HSE12s gives triclinic CdGa2Se2Te2 (space group P1) a calculated largest energy gap near the Fermi level of 2.069 eV and a calculated E_gap (HOMO-LUMO) of 2.069 eV.
r²SCAN gives the point defect Mo_W in orthorhombic WO3 (tungsten(VI) oxide) (space group Pbcm) (1 in 8) a cell length a of 3.916 Å, a b lattice parameter of 7.681 Å, a c-axis lattice parameter of 7.436 Å, a mean dopant–neighbour distance over the 6 closest atoms of 1.929 Å and a relative change in volume per atom of 0.190 %.
r2SCAN+D3(BJ) gives a neutral Te-on-In antisite in AuInTe2 (space group Pbcn) (32-atom cell, from the pure elements) (remark: doubtful) a ΔEf of 2.29 eV.
r²SCAN gives BiSeCl (space group Pnma) a V/N of 29.4 Å³ per atom.
PET-MAD-S 1.6+D3(BJ) (machine-learned potential) predicts that tetragonal GeTe2 (germanium ditelluride) (space group P41212) has a heat of formation of 0.02 eV atom⁻¹.
r2SCAN-L predicts that the point defect Ga_Ge in tetragonal Pd2Ge (space group I4/mmm) (1 in 8) has a density of states within about 0.4 eV of the Fermi energy of 0.436 states/eV per atom.
HISS+SOC gives the (100) surface of RaAgSF (space group P4/nmm) (8.6 Å film) a calculated bandgap energy of 2.81 eV.
HSE gives triclinic ordered Mg0.75Cd0.25TiN2 (space group P1) (remark: doubtful: the cell and its end members may not have kept one structure) a mixing energy relative to CdTiN2 and MgTiN2 in the Pna21 structure of 29.22 meV/atom.
r²SCAN gives vanadium replacing Si in thortveitite (scandium disilicate) (space group C2/m) (1 in 8) a total magnetization of the cell of 1 μB and a largest atomic spin magnetic moment of 0.781 μB.
HSE gives a (11-20)-oriented slab of TiSe (titanium monoselenide) (about 8 Å thick, with S for the outermost Se) a calculated bandgap energy of 0.00 eV.
r2SCAN+SOC predicts that the point defect Bi_Ti in L12 TiRh3 (1 in 8) (remark: doubtful) has a ΔE_sub of 3.09 eV.
HSE gives Si2AsNO (space group P21) a calculated bandgap energy of 3.57 eV.
OFR2 predicts that B20 PtAl (space group P213) has a density of states within about 0.4 eV of the Fermi energy of 0.199 states/eV per atom.
HSE03+SOC gives the (10-10) surface of trigonal KRhTe2 (space group P-3m1) (17.7 Å film) a calculated bandgap energy of 0.37 eV.
PET-OMAD-S (machine-learned potential) predicts that monoclinic Zr7ScPb8 (space group Cm) has a Debye characteristic temperature from elastic data of 197.3 K.
EAM (force field) predicts that the (110) surface of cubic MoAl (space group Fd-3m) (8.7 Å film) has a specific surface energy of 1.37 J m⁻².